Simulation summary

[MACE-MPA-0 (machine-learned potential)] Ru3NbTa2 (#123): lowest optical phonon at the zone centre (negative if imaginary) = 51.54 cm⁻¹
[GFN1-xTB (tight binding)] Bi3InTe3 (#160): lowest optical phonon at the zone centre (negative if imaginary) = 40.89 cm⁻¹
[GGA-PBEsol] CuScSTe (#25), -3% uniaxial strain along [001]: lowest optical phonon at the zone centre (negative if imaginary) = 84.04 cm⁻¹
[PET-OMAD-S+D3(BJ) (machine-learned potential)] AlBaSiH (#156), +3% biaxial strain in the (10-10) plane, other dimensions held: lowest optical phonon at the zone centre (negative if imaginary) = 134.8 cm⁻¹
[PET-MAD-S 1.6 (machine-learned potential)] AlNbTiC (#187), +3% uniaxial strain along [0001]: lowest optical phonon at the zone centre (negative if imaginary) = 85.84 cm⁻¹
[GGA-PBEsol] SnGeSSe (R3m) (remark: doubtful: it relaxed to a cell whose proportions differ from the given one's by over 8%): lowest optical phonon at the zone centre (negative if imaginary) = 61.59 cm⁻¹
[SevenNet-0 (machine-learned potential)] CaCdSi2O6 (C2/c): lowest optical phonon at the zone centre (negative if imaginary) = 72.01 cm⁻¹
[PET-OMAD-S (machine-learned potential)] RuTiCN (#160): lowest optical phonon at the zone centre (negative if imaginary) = 165.3 cm⁻¹
[WC] SnMgNa2 (#194), -1% uniaxial strain along [0001]: lowest optical phonon at the zone centre (negative if imaginary) = 54.93 cm⁻¹
[revPBE] C, free-standing 2D crystal, +2% uniaxial strain in its plane, at right angles to a shortest lattice vector: lowest optical phonon at the zone centre (negative if imaginary) = 861.3 cm⁻¹
[SevenNet-l3i5 (machine-learned potential)] TlO4F (#216): lowest optical phonon at the zone centre (negative if imaginary) = -570.8 cm⁻¹
[GGA-PBEsol] ordered Ga0.5Al0.5P (#115): lowest optical phonon at the zone centre (negative if imaginary) = 116.5 cm⁻¹, mean electronic relative permittivity = 9.457